Q: What does DFT-PBE give for LiPd2Sb (space group Fm-3m, no. 225)?
A: The formation energy is -0.61 eV atom⁻¹.

Task: estimate the DFT-PBEsol result for MoSi3TiW (space group Amm2, no. 38).
Answer: formation energy -0.38 eV atom⁻¹